Compound  Method  Relative energy of the α-NaFeO2-type phase [meV/atom]
chalcopyrite cadmium tin arsenide  r²SCAN+rVV10  133